Simulation summary

| crystal | space group | case | theory | remark | surface energy referenced to the bulk and molecular H2 [J/m²] |
|---|---|---|---|---|---|
| diamond-cubic Ge | Fd-3m | (111) surface, 16.4 Å film, hydrogen-capped | DFT (PBE) | doubtful: it includes the strain energy of another functional's geometry | 0.206 |
| SnGe | F-43m, cubic | (110) surface, 4.4 Å film, hydrogen-capped | PET-OMAD-S (machine-learned potential) | - | 0.401 |